Computed values

ordered In0.1Al0.9Sb (P1), substitutional Sn on the Al site (SnAl) (site 9 of 9), 1 in 18 | rVV10 (remark: doubtful: it includes the strain energy of another functional's geometry) | substitution energy: 1.1 eV
galena (PbS) (Fm-3m), As substituting for Pb, 1 in 16 | HSE06 hybrid DFT (remark: doubtful: it includes the strain energy of another functional's geometry) | substitution energy: 2.1 eV
ordered In0.5Al0.5Sb (R3m), substitutional Cd on the In site (CdIn), under -1% of biaxial strain in the (0001) plane ({111} on the underlying cubic axes), 1 in 7 | DFT-LDA (remark: doubtful) | substitution energy: 0.5 eV
BaCoP2O7 (P-1), substitutional Ge on the P site (GeP) (site 1 of 2), 1 in 12 | r2SCAN meta-GGA (remark: doubtful) | substitution energy: 3.8 eV
Sr2AuCu (P2_1/m), substitutional Hf on the Sr site (HfSr) (next to 3 Au and 4 Cu), 1 in 16 | r²SCAN+SOC (remark: doubtful: it includes the strain energy of another functional's geometry) | substitution energy: 1.7 eV
Cs2PdTe2 (Pbam), substitutional Au on the Pd site (AuPd), 1 in 8 | DFT (PBEsol) (remark: doubtful: it relaxed to a cell whose proportions differ from the given one's by over 8%) | substitution energy: 0.8 eV
LaY2Ni4Zn2 (C2/m), substitutional Ti on the Y site (TiY), 1 in 8 | r2SCAN meta-GGA | substitution energy: 0.9 eV
CaZrIr4Si4 (P4/mmm), Bi substituting for Si (site 2 of 2), 1 in 16 | r²SCAN+SOC | substitution energy: 3.2 eV